Computed values

Crystal  Space group  Functional  Volume per atom [Å^3/atom]
PtGaAlIn6O8  F-43m, cubic  LDA  14
Mo13Nb3  Pm-3m, cubic  MACE-MPA-0 (machine-learned potential)  16
Pb2AcNaS4  I-4m2, tetragonal  r2SCAN  27
CaPtP  P63/mmc  r2SCAN  20
Pt2WGe3  Pmc2_1, orthorhombic  PET-OMAD-S (machine-learned potential)  16
Sr3Ba3Ge2O2  R-3m, rhombohedral  MACE-MPA-0 (machine-learned potential)  29
Ni4Pt3  R-3m, rhombohedral  MEAM (force field)  13
Ta2LuYO8  I-4, tetragonal  r2SCAN  12
In8YLa2Ca  R3m, rhombohedral  PBEsol  26
Li2NaSb  Fm-3m, cubic  HSE06  20
SnPd2BaSb  P4/nmm, tetragonal  PBEsol  24
AlFe3  Immm, orthorhombic  EAM (force field)  13
ScSe2  C2/m, monoclinic  PET-OMat-S (machine-learned potential)  25
hexagonal LaH3O3  -  PET-OMat-S (machine-learned potential)  10
PtAg2Cu4  R3m  EAM (force field)  14
CuTi6Te2  P-62m, hexagonal  PET-OMAD-S (machine-learned potential)  17
Y3Pd3ZnCd2  Amm2  r2SCAN  21
Zn2Ni4Ti3Hf3  I4/mmm, tetragonal  PBEsol  15
SnSi3CGe3  Amm2, orthorhombic  PBEsol  18
NbScO4  C2/c, monoclinic  r2SCAN  11
IrY3O7  Cmcm, orthorhombic  r2SCAN  13
SnGePt2O8  Immm, orthorhombic  PBEsol  11
Cu7Pt4Co  P2/m, monoclinic  EAM (force field)  12
Ta2LaGe2C  P4/mmm, tetragonal  PET-MAD-S 1.6 (machine-learned potential)  18